Calculations on interstitial C next to interstitial C in C (Fd-3m) (charge 0, C1 symmetry, further mode above the host's phonon bands: the 3rd highest of 8 calculated, largest on a C with 4 C as neighbours) with r2SCAN (remark: the defect has a further local mode, which wasn't calculated) yield a harmonic wavenumber of 1467 cm-1.
With r2SCAN+rVV10, we obtain for a loss peak (mostly the twist of CH2 bonded to C and N) in the infrared difference spectrum (after less before, reacting groups only, field normal to the surface, 20 cm-1 line width) of the step N-Hf(NH2)(NEtMe)2* + NH3 → N-Hf(NH2)2(NEtMe)* + HNEtMe (earlier: Hf(NEtMe)4 binds at N-H and loses NEtMe as HNEtMe, then NH3 replaces the grafted group's NEtMe with NH2, releasing HNEtMe) on β-Si3N4(0001) with 6.0 NH2 and 6.0 NH per nm² (1.5 nm² cell) (remark: such values missed their lab check in r2SCAN+rVV10; the product may have lower forms) a harmonic wavenumber of 1331 cm-1.